Simulation summary

DFT-PBE gives cubic AlCuRu (F4̄3m, cubic) (remark: without LO-TO splitting) a highest-frequency Γ mode without LO–TO splitting of 262 cm-1.